DFT results

HSE06 run on La3IrCuNiAl3 (space group P-62m) finished: density of states N(E) averaged over approximately EF ± 0.4 eV = 0.547 states/eV per atom